First-principles data

Compound & Method & Remark & E$_a$ relative to separately adsorbed reactants [eV] \\
\hline
step from cyclo[C(CH$_2$)CHCHCHCHCH]* and O* (initial state) to cyclo[C(CH)CHCHCHCHCH]* and OH* (final state) on the Mo(110) facet & r2SCAN+rVV10//rev-vdW-DF2 & the same calculation in rev-vdW-DF2 missed its lab check & 1.57 \\